DFT results

| crystal | case | functional | remark | result |
|---|---|---|---|---|
| an O vacancy near the interface of SiO2 on the polar faces of 4H-SiC (model 3) | 0.6 Å into the amorphous SiO2 from interface 2, the C face, (000-1), of 4H-SiC against SiO2, at a site bonded to 1 C + 1 Si, Fermi level at the VBM of 4H-SiC, against O2 molecules | HSE06 | one site in one model; not checked against measurements | formation energy (charge +1) 3.69 eV |
| Ir(CH2CHCH2) adsorbed on Si-terminated IrSi(011) (axes b < a < c) precovered with 15.3 Si per nm² | 1.57 nm² cell | RPBE//rev-vdW-DF2 | the same calculation in rev-vdW-DF2 missed its lab check on clean surfaces; the surface itself rearranges; an adsorbed state may be short-lived; the layer is metastable | formation energy (against Ir(s), CH4(g) and H2(g)) 1.27 eV; change in adsorption energy from the clean surface (positive if weaker) -1.83 eV |